With r2SCAN+rVV10 with HSE06 band edges, we obtain for magnesium oxide (100) grown on HgCdTe2(001) [zincblende (100)] a VBO (MgO relative to HgCdTe2) of -1.23 eV and a CBO (MgO relative to HgCdTe2) of 5.03 eV. With r2SCAN+rVV10 with HSE06 band edges, we obtain for Fm-3m Ba2MgWO6(110) on F-43m CdTe(110) a VBO (Ba2MgWO6 relative to CdTe) of -2.34 eV and a CBO (Ba2MgWO6 relative to CdTe) of 0.656 eV. With r2SCAN+rVV10 with HSE06 band edges, we obtain for magnesium bromide (0001) grown on strontium nitride iodide (10-14), coincidence cell 2 a VBO (MgBr2 relative to Sr2NI) of -4.08 eV and a CBO (MgBr2 relative to Sr2NI) of -1.42 eV. Calculations on trigonal lanthanum oxide (0001) grown on tantalum(V) nitride (001) with r2SCAN+rVV10 with HSE06 band edges yield a VBO (La2O3 relative to Ta3N5) of -1.12 eV and a CBO (La2O3 relative to Ta3N5) of 1.92 eV. With r2SCAN+rVV10 with HSE06 band edges, we obtain for barium telluride (100) grown on phosphorus(010) a VBO (BaTe relative to P) of -0.356 eV and a CBO (BaTe relative to P) of 1.29 eV. With r2SCAN+rVV10 with HSE06 band edges, we obtain for hafnium disulfide (0001) grown on HgCdTe2(100) [zincblende (110)] a VBO (HfS2 relative to HgCdTe2) of -1.52 eV and a CBO (HfS2 relative to HgCdTe2) of -0.108 eV. With r2SCAN+rVV10 with HSE06 band edges, we obtain for lithium chloride (100) grown on rhombohedral copper aluminum oxide (01-12) a VBO (LiCl relative to CuAlO2) of -2.19 eV and a CBO (LiCl relative to CuAlO2) of 2.21 eV. Calculations on bismuth oxychloride (001) grown on La2TiO5(100) with r2SCAN+rVV10 with HSE06 band edges yield a VBO (BiOCl relative to La2TiO5) of -0.169 eV and a CBO (BiOCl relative to La2TiO5) of -1.90 eV. Calculations on MgPdF6(0001) grown on calcium hexafluoroplatinate (01-12) with r2SCAN+rVV10 with HSE06 band edges yield a VBO (MgPdF6 relative to CaPtF6) of -2.54 eV and a CBO (MgPdF6 relative to CaPtF6) of -2.95 eV. With r2SCAN+rVV10 with HSE06 band edges, we obtain for lithium antimonide (100) grown on Rb2PtS2(001) a VBO (Li3Sb relative to Rb2PtS2) of 2.01 eV and a CBO (Li3Sb relative to Rb2PtS2) of 0.633 eV. With r2SCAN+rVV10 with HSE06 band edges, we obtain for cubic zinc sulfide (110) grown on gadolinium niobate (010) (remark: 4f levels left out) a VBO (ZnS relative to GdNbO4) of 2.28 eV and a CBO (ZnS relative to GdNbO4) of 0.499 eV. With r2SCAN+rVV10 with HSE06 band edges, we obtain for rubidium bromide (110) grown on cesium bromide (110) a VBO (RbBr relative to CsBr) of -0.623 eV and a CBO (RbBr relative to CsBr) of -0.829 eV. With r2SCAN+rVV10 with HSE06 band edges, we obtain for Fm-3m KCl(100) on I4/mmm Cs2HgO2(001), fit 2 a VBO (KCl relative to Cs2HgO2) of -2.96 eV and a CBO (KCl relative to Cs2HgO2) of 0.229 eV. With r2SCAN+rVV10 with HSE06 band edges, we obtain for potassium chloride (100) grown on gallium arsenide (110) a VBO (KCl relative to GaAs) of -2.94 eV and a CBO (KCl relative to GaAs) of 2.35 eV. With r2SCAN+rVV10 with HSE06 band edges, we obtain for F-43m ZnTe(110) on F-43m InAs(110) a VBO (ZnTe relative to InAs) of -0.145 eV and a CBO (ZnTe relative to InAs) of 1.60 eV. Calculations on lanthanum oxytelluride (101) grown on indium monoselenide (0001) (P6_3/mmc) with r2SCAN+rVV10 with HSE06 band edges yield a VBO (La2O2Te relative to InSe) of 1.46 eV and a CBO (La2O2Te relative to InSe) of 2.96 eV.